Computed values

Formula, Symmetry, System, Functional, Remark, ¹¹B isotropic HFCC [MHz], ¹¹B anisotropic hyperfine constant b (A∥ = a + 2b) [MHz]
h-BN, P63/mmc, "B on N's site next to Be on B's site, at the measured lattice, charge 0, spin 1/2, about Cs symmetry, nucleus: B with 2 N at 1.41 to 1.47 Å and 1 B at 1.59 Å, 1.59 Å from the atom with the most spin, mean of 2 alike", r2SCAN on HSE06 geometries, in a test radical the isotropic part was over 25% off the all-electron value, -23.9, 3.33